DFT results

FeIr2Rh (I-4m2, no. 119), external pressure of 6 GPa / r2SCAN / magnetization M: 0.90 μB/atom
TiNbVW (F-43m, no. 216), under biaxial strain of +0.75% in the (001) plane / r2SCAN / minimum optical phonon frequency ω_min at the Γ point (imaginary modes negative): 159.3 1/cm